Formula & Case & Functional & ²⁷Al quadrupolar coupling constant [MHz] & Site spin magnetisation (Voronoi-cell integration) [electrons] \\
\hline
AlN (aluminum nitride) & substitutional Ti on the Al site (Ti$_{\mathrm{Al}}$), charge -1, spin 1, about C3v symmetry, nucleus: Al with 4 N at 1.83 to 1.90 Å, 3.15 Å from the atom with the most spin, mean of 6 alike & DD-PBE0 on HSE06 geometries & -4.28 & 0.009 \\